First-principles data

r²SCAN predicts that IrLa₆O₁₂ (R3̄) (at 600 kelvin) has a lattice thermal conductivity of 2.2 W/(m K), an isotopically pure lattice thermal conductivity of 2.2 W/(m K), a lattice thermal conductivity in 100 nm grains of 1.8 W/(m K), a lattice thermal diffusivity of 0.91 mm²/s, an isochoric heat capacity of 2.46 MJ/(m³ K) and a heat capacity weighted anharmonic linewidth percent of frequency of 5.5.